First-principles data

| crystal | symmetry | case | method | remark | result |
|---|---|---|---|---|---|
| TiVC2 | R-3m | neutral native carbon interstitial, 28-atom supercell, referenced to the pure elements | DFT-PBE | - | formation energy 3.00 eV |
| CoRh | P4/mmm | (110) surface, 5.6 Å film | DFT-PBE | - | average nearest-neighbor distance 2.473 Å; height difference between the highest and lowest nuclei in the film 3.728 Å; closest atom–atom distance 2.353 Å |
| (100) TiVGeSi3 surface | C2 | film thickness 8.3 Å | DFT-PBE | - | mean density of states in a window of roughly ±0.2 eV centred on E_F 0.651 states/eV per atom |
| (100) NiSi surface | Pmmn | film thickness 10.4 Å | SevenNet-0 (machine-learned potential) | doubtful | surface energy γ 1.21 J/m² |
| (11-20) TiSiC2 surface | P3m1 | film thickness 6.5 Å | DFT-PBEsol | - | average nearest-neighbor distance 1.865 Å; height difference between the highest and lowest nuclei in the film 5.099 Å; closest atom–atom distance 1.794 Å |
| Zr3NbC4 | R-3m | (11-20) surface, 4.9 Å film | DFT-PBE | - | average nearest-neighbor distance 2.228 Å; height difference between the highest and lowest nuclei in the film 3.228 Å; closest atom–atom distance 2.148 Å |
| (100) TiW3 surface | C2/m | film thickness 4.5 Å | DFT (r2SCAN) | - | average nearest-neighbor distance 2.593 Å; height difference between the highest and lowest nuclei in the film 2.237 Å; closest atom–atom distance 2.562 Å |
| (110) MoReS2Te2 surface | Imm2 | film thickness 5.0 Å | DFT-PBEsol | - | surface energy γ 0.63 J/m² |
| (010) Mg2SnS3 surface | Immm | film thickness 11.0 Å | hybrid DFT (HSE06) | - | ionization potential (IP) 4.71 eV |
| (110) Ge-IV surface | - | H-passivated thin film, t = 4.9 Å | DFT-PBEsol | - | ionization potential (IP) 4.83 eV |
| GeSi2N4 | Cc | neutral native silicon interstitial, 28-atom supercell | DFT (r2SCAN) | - | calculated largest energy gap near the Fermi level 1.882 eV; calculated occupied-unoccupied gap 1.882 eV |
| GaAl5N3As3 | P3m1 | Hg substituting for Al (site 5 of 5), 5% Hg | DFT (LDA) | - | mean density of states in a window of roughly ±0.4 eV centred on E_F 0.094 states/eV per atom |
| BaHCl | - | (100) film, thickness of about 9 Å, with substitution of the outermost Ba by Ca | DFT-PBEsol | - | calculated band gap 3.77 eV |
| SnCdSeTe | R3m | (11-20) surface, 6.4 Å film | DFT-PBEsol | - | ionization potential (IP) 4.88 eV |
| Ag | - | (0001) film, around 12 Å in thickness | DFT-PBEsol | - | electron work function 4.63 eV |
| (100) TiVO4 surface | Cmmm | film thickness 9.8 Å | PW91 | doubtful: it includes the strain energy of another functional's geometry | surface energy γ 0.68 J/m² |
| BaCl2 | P-62m | (10-10) surface, 6.9 Å film | DFT-PBEsol | - | surface energy γ 0.31 J/m² |
| SiO2 | - | (110) film, about 12 Å thick, with Se for the outermost O | DFT (r2SCAN) | - | calculated minimum direct energy gap 3.169 eV |
| (10-10) TiNi2Al3 surface | P-3m1 | film thickness 7.2 Å | PET-OMat-S (machine-learned potential) | - | surface energy γ 1.32 J/m² |
| Cs2AgInBr3Cl3 | Fmm2 | neutral chlorine vacancy (4-fold site), 30-atom supercell, referenced to the pure elements | DFT-PBEsol | - | formation energy 2.04 eV |
| AlAs | - | substitutional silicon on the arsenic site, substituted fraction x = 1/16 | DFT-PBE | - | substitution energy E_sub 2.03 eV |
| CdZnSeTe | R3m | (11-20) surface, 4.4 Å film | HSE06@PBE | - | calculated band gap 2.82 eV |
| (110) zinc-blende ZnS surface | - | film thickness 7.7 Å | DFT (LDA) | doubtful: it includes the strain energy of another functional's geometry | surface energy γ 0.62 J/m² |
| (010) YSc3InN5 surface | Imm2 | film thickness 6.9 Å | DFT-PBEsol | - | surface energy γ 1.14 J/m² |